## hexagonal rubidium graphite (RbC8) (P6/mmm, #191), -1.5% equibiaxial strain in (0001)
GGA-PBE results
energy relative to the unstrained cell: 12.15 meV/atom
mean in-plane stress, positive in tension: -9.608 GPa